Calculated properties

When NaLiNb2O6 (R3) is calculated with DFT (LDA), the formation energy per atom is -2.77 eV per atom.
When monoclinic RePt3S6Se2 (P2/m, #10) is calculated with PBE+D3(BJ), the formation energy per atom is -0.34 eV per atom.
When monoclinic Nb3Cr2N5 (C2/m, #12) is calculated with MACE-MPA-0 (machine-learned potential), the formation energy per atom is -0.72 eV per atom.
We ran PBE+D3(BJ) on monoclinic Ga3LuO6 (Cm, #8) (remark: doubtful: it includes the strain energy of another functional's geometry) and found that its formation energy per atom is -2.18 eV per atom.